{"formula": "KSrP (potassium strontium phosphide)", "sg": "R-3m", "xc": "r2SCAN", "volume [Å³/atom]": 34.4}
{"formula": "Sc-Au-Zn compound ScAuZn2", "sg": "Fm-3m", "xc": "HSE06", "remark": "doubtful: it includes the strain energy of another functional's geometry", "formation energy [eV/atom]": -0.47}
{"formula": "GaB2P3", "sg": "P3m1", "case": "-1.6% biaxial strain in the (0001) plane", "xc": "PBEsol", "remark": "doubtful: the k-mesh, or the interpolation on it, may be too coarse", "mean in-plane stress, positive in tension [GPa]": -3.989}
{"formula": "In4PSb3", "sg": "R3m", "case": "-4.5% (0001) biaxial strain, out-of-plane dimension fixed", "xc": "PBEsol", "density of states within about 0.2 eV of the Fermi level [states/eV per atom]": 0.044, "energy relative to the unstrained cell [meV/atom]": 50.33, "mean in-plane stress, positive in tension [GPa]": -6.137}
{"formula": "Na2LiIrBr6", "sg": "P-3m1", "xc": "HSE06", "computed smallest direct gap [eV]": 3.196, "hole mass (harmonic mean over directions) [m_e]": 2.049}
{"formula": "MgRhNi2C (magnesium rhodium nickel carbide)", "sg": "P4/mmm", "xc": "r2SCAN", "density of states within about 0.2 eV of the Fermi level [states/eV per atom]": 0.644, "Drude plasma energy (mean over directions) [eV]": 3.597, "Drude plasma energy (in the basal plane) [eV]": 3.365, "Drude plasma energy (along c) [eV]": 4.021, "resistivity times mean free path, ρλ (mean over directions) [10⁻¹⁶ Ω m²]": 12.08, "resistivity times mean free path, ρλ (in the basal plane) [10⁻¹⁶ Ω m²]": 14.32}
{"formula": "Nb-Ni compound Nb11Ni", "sg": "Immm", "xc": "SevenNet-0 (machine-learned potential)", "volume [Å³/atom]": 17.7}
{"formula": "Fe-Ir compound Fe4Ir", "sg": "I4/m", "case": "uniaxial [110] strain of +1%", "xc": "PBEsol", "volume [Å³/atom]": 11.8}